DFT results

| compound | space group | case | method | remark | result |
|---|---|---|---|---|---|
| Ba3SrMg4 | P4/mmm | - | TM | - | density of states within about 0.4 eV of the Fermi energy 1.020 states/eV per atom |
| MgBi2 | C2/m, monoclinic | neutral vacancy on the bismuth sublattice (12-fold site), 36-site supercell | DFT-PBEsol | - | density of states within about 0.4 eV of the Fermi energy 0.471 states/eV per atom |
| TaVSi | Pnma, orthorhombic | substitutional gallium on the silicon site, site fraction 1/8 | DFT (r2SCAN) | - | density of states within about 0.4 eV of the Fermi energy 0.384 states/eV per atom |
| A15 Mo3Ir | - | substitutional lead on the iridium site, 12.5% Pb-doped | DFT (r2SCAN) | - | density of states within about 0.4 eV of the Fermi energy 0.990 states/eV per atom |
| Pt2Al | Pnma, orthorhombic | - | HSE12 | - | density of states within about 0.4 eV of the Fermi energy 0.258 states/eV per atom |
| Ca11LaAg8Ga4 | I4/mmm, tetragonal | - | DFT-PBEsol | - | density of states within about 0.4 eV of the Fermi energy 0.666 states/eV per atom |
| Pd2Au2Zn | Fmmm, orthorhombic | - | r²SCAN+SOC | - | density of states within about 0.4 eV of the Fermi energy 0.273 states/eV per atom |
| Ni4Zn | R-3m, rhombohedral | neutral vacancy on the zinc sublattice, 35-site supercell | DFT-PBEsol | - | density of states within about 0.4 eV of the Fermi energy 1.323 states/eV per atom; spin polarization near the Fermi level -49.36 %; total spin magnetic moment of the cell 12.71 Bohr magnetons; maximum atom-resolved spin moment 0.638 Bohr magnetons |
| YScSe2 | P4/mmm, tetragonal | - | AM05 | - | density of states within about 0.4 eV of the Fermi energy 0.624 states/eV per atom |
| CaPtAuAl2 | P4/nmm, tetragonal | neutral aluminum self-interstitial, 30-site supercell | DFT (r2SCAN) | - | density of states within about 0.4 eV of the Fermi energy 0.414 states/eV per atom |
| Hf5Si3 | P6_3/mcm, hexagonal | substitutional tin on the silicon site, site fraction 1/18 | DFT (r2SCAN) | - | density of states within about 0.4 eV of the Fermi energy 0.455 states/eV per atom |
| Sc2SbSe | R-3m, rhombohedral | substitutional bismuth on the scandium site, site fraction 1/14 | DFT (r2SCAN) | - | density of states within about 0.4 eV of the Fermi energy 0.493 states/eV per atom |
| LaCo2SiP | I4mm, tetragonal | neutral oxygen interstitial defect, 25-site supercell | hybrid DFT (HSE06) | - | density of states within about 0.4 eV of the Fermi energy 0.305 states/eV per atom; spin polarization near the Fermi level -4.07 %; total spin magnetic moment of the cell 10.33 Bohr magnetons; maximum atom-resolved spin moment 1.444 Bohr magnetons |
| La2Y3ScTe6 | P-1, triclinic | neutral vacancy on the lanthanum sublattice, 36-site supercell | DFT (r2SCAN) | - | density of states within about 0.4 eV of the Fermi energy 0.638 states/eV per atom |
| rock-salt NpSb | - | substitutional tin on the antimony site, site fraction 1/16 | DFT-PBEsol | - | density of states within about 0.4 eV of the Fermi energy 3.539 states/eV per atom; spin polarization near the Fermi level 93.86 %; total spin magnetic moment of the cell 62.37 Bohr magnetons; maximum atom-resolved spin moment 3.598 Bohr magnetons |
| Ca3Zn4 | C2/m, monoclinic | substitutional indium on the zinc site (8-fold site), site fraction 1/20 | DFT (r2SCAN) | - | density of states within about 0.4 eV of the Fermi energy 0.628 states/eV per atom |
| Sr2MgIr4Ge3 | P-4m2, tetragonal | - | DFT-PBEsol | - | density of states within about 0.4 eV of the Fermi energy 0.379 states/eV per atom |
| PdIn | Pm-3m, cubic | substitutional scandium on the indium site, site fraction 1/16 | r²SCAN+SOC | - | density of states within about 0.4 eV of the Fermi energy 0.352 states/eV per atom |
| La5ZnPb3 | P6_3/mcm, hexagonal | neutral vacancy on the zinc sublattice, 36-site supercell | DFT (r2SCAN) | - | density of states within about 0.4 eV of the Fermi energy 0.997 states/eV per atom |
| Rh5Si2Ge | Pbam | - | DFT-PBEsol | - | density of states within about 0.4 eV of the Fermi energy 0.489 states/eV per atom; highest zone-center phonon frequency of the computed cell 383.9 cm⁻¹; mixing energy relative to Rh5Si3 and Rh5Ge3 in the Pbam structure 22.73 meV atom⁻¹ |
| ordered Hf0.5Ti1.5CN | R-3m, rhombohedral | substitutional sulfur on the nitrogen site, site fraction 1/8 | EV93 | - | density of states within about 0.4 eV of the Fermi energy 0.326 states/eV per atom |
| ZrCu6Ga6 | Immm, orthorhombic | - | DFT-PBEsol | - | density of states within about 0.4 eV of the Fermi energy 0.255 states/eV per atom; VRH shear modulus G 75.11 GPa; Hill-averaged Young's modulus 189.8 GPa; Hill-averaged Poisson ratio 0.264 |
| Ti4Ir2Co | R-3m | - | DFT-PBEsol | - | density of states within about 0.4 eV of the Fermi energy 0.914 states/eV per atom; spin polarization near the Fermi level 10.79 %; maximum atom-resolved spin moment 0.484 Bohr magnetons |
| Ag6SnSb | P4/mmm, tetragonal | - | DFT (LDA) | doubtful | density of states within about 0.4 eV of the Fermi energy 0.278 states/eV per atom |